Calculated properties

Crystal	Symmetry	Method	Calculated VBM–CBM gap [eV]
ordered MgS0.2Se0.8	I4/mmm, #139	HSE06	2.8